Simulation summary

According to MS2, TiVW₂N₂ (C222) (remark: doubtful: it includes the strain energy of another functional's geometry) has a relative energy vs. Imm2 ordering of -4.545 meV/atom.

According to DFT (LDA), BaSrPb2O6 (Pmma) (Pmma order with 67% unlike pairs) has a relative energy vs. Imm2 ordering of 4.581 meV/atom.

At the optB86b-vdW level, Al₃P₂As (Cc) (remark: doubtful: it includes the strain energy of another functional's geometry) shows a relative energy vs. Imm2 ordering of -0.408 meV/atom.

According to revTPSS, TiNbVN₃ (C2/m) (remark: doubtful: it includes the strain energy of another functional's geometry) has a relative energy vs. Imm2 ordering of -2.623 meV/atom.